First-principles data

When orthorhombic scandium vanadate (ScVO4) in Cmcm is calculated with r²SCAN+rVV10, the density is 3.46 g/cm³, the energy above competing phases is 25 meV/atom and the cohesive energy is 6.57 eV/atom. Experiment gives ScVO4 (I41/amd) a density of 3600 kg/m³.
When quartz-type boron arsenate is calculated with DFT (r2SCAN), the density is 4.00 g/cm³, the energy above competing phases is 30 meV/atom and the cohesive energy is 5.20 eV/atom. As measured, it has a density of 4.004 g/cm³ (high-pressure trigonal, quartz type, calculated from X-ray cell).
We ran r²SCAN+rVV10 on orthorhombic MgIn4ON4 in Cmc2_1 and found that its density is 6.22 g/cm³, its energy above competing phases is 82 meV/atom and its cohesive energy is 4.09 eV/atom.
We ran DFT (r2SCAN) on tetragonal ZnAl2SnN4 in I-4 and found that its density is 5.17 g/cm³, its energy above competing phases is 14 meV/atom and its cohesive energy is 4.73 eV/atom.
We ran r²SCAN+rVV10 on BiCuI4 in P4122 and found that its density is 5.83 g/cm³, its energy above competing phases is 23 meV/atom and its cohesive energy is 2.47 eV/atom.
We ran DFT (r2SCAN) on trigonal Hf6Ta19C21N6 in P-31m and found that its density is 13.37 g/cm³, its energy above competing phases is 76 meV/atom, its cohesive energy is 8.13 eV/atom and its states at Fermi level is 0.24 per eV per atom.
When triclinic Si4O7S2 in P1 is calculated with DFT (r2SCAN), the density is 2.23 g/cm³ and the cohesive energy is 5.89 eV/atom.
We ran DFT (r2SCAN) on cubic bismuth(III) oxide (Bi2O3) in I-43d and found that its density is 7.07 g/cm³, its energy above competing phases is 161 meV/atom and its cohesive energy is 3.74 eV/atom. Measurements on Bi2O3 (P21/c) find a cohesive energy of 1735.6 kJ/mol (298.15 K, enthalpy of atomisation at 298 K). Measurements on Bi2O3 (α, P21/c) find a density of 9.2 g/cm³ (directly measured density).
When cubic RhAgHgGe in F-43m is calculated with r²SCAN+rVV10, the density is 12.06 g/cm³, the energy above competing phases is 419 meV/atom, the cohesive energy is 3.32 eV/atom and the states at Fermi level is 0.41 per eV per atom.
We ran DFT (r2SCAN) on trigonal Gd3O(CO3)3(OH) in P31c and found that its density is 5.64 g/cm³, its energy above competing phases is 50 meV/atom and its cohesive energy is 6.25 eV/atom.
We ran r²SCAN+rVV10 on antiperovskite Ca3SnO and found that its density is 3.83 g/cm³, its energy above competing phases is -68 meV/atom and its cohesive energy is 4.44 eV/atom.
We ran DFT (r2SCAN) on rhombohedral Ta3C2As2 in R-3m and found that its density is 11.89 g/cm³, its cohesive energy is 6.86 eV/atom and its states at Fermi level is 0.63 per eV per atom.